Computed values

Compound	Symmetry	Case	Theory	Remark	Result
BaMnAs	P4/nmm	-	SevenNet-0 (machine-learned potential)	doubtful: it relaxed to a cell whose proportions differ from the given one's by over 8%	single-crystal elastic constant C11 52.89 GPa; single-crystal elastic constant C12 10.78 GPa; single-crystal elastic constant C13 0.09 GPa; single-crystal elastic constant C33 0.17 GPa; single-crystal elastic constant C44 -0.09 GPa
Ag3Cu7	C2/m	-	PBEsol	-	D(E) averaged from about 0.2 eV below to about 0.2 eV above E$_F$ 0.282 states/eV per atom
Ca$_2$MgWO$_6$	No. 14	-	TPSS	doubtful: it includes the strain energy of another functional's geometry	formation energy per atom -2.79 eV atom⁻¹
AgCu$_2$Al	No. 6	-	r²SCAN	-	D(E) averaged from about 0.2 eV below to about 0.2 eV above E$_F$ 0.271 states/eV per atom
Ta2Sn3Te10	P-3m1	-	vdW-DF3-opt1	-	D(E) averaged from about 0.4 eV below to about 0.4 eV above E$_F$ 0.584 states/eV per atom
Ca$_2$SOCl$_2$	No. 5	-	HSE12s	-	computed smallest direct gap 4.516 eV; harmonic average of the effective mass of holes over crystal directions 1.715 mₑ
C$_{12}$O$_{12}$Ru$_4$S$_4$	No. 217	3 GPa	optB88-vdW	-	cell volume per atom 14.1 Å3/atom
GaAlNBi	No. 156	-	PET-MAD-S 1.6 (machine-learned potential)	-	single-crystal elastic constant C44 11.21 GPa; ν (Hill average) 0.313